Calculated properties

Compound & Symmetry & Case & Method & Heat of solution of Au on W's site [eV] & Heat of solution of Au on W's site at saturation [eV] & Change of volume by one atom of Au on W's site [Å³] \\
\hline
W & Pm-3n & dilute Au solute & r2SCAN & 1.24 & 1.24 & -0.5 \\